Simulation summary

Formula & Case & Theory & Length of the shortest bond between central La and ligand C [angstrom] & Longest La–C distance from the central atom to a ligand [angstrom] & Minimum bond angle θ(C–La–C) [°] & Largest ∠C–La–C [°] \\
\hline
gaseous La(vinyl)3⁻ & doublet, anion of: trivinyllanthanum & ωB97X-D3(BJ) & 2.515 & 2.524 & 107 & 113 \\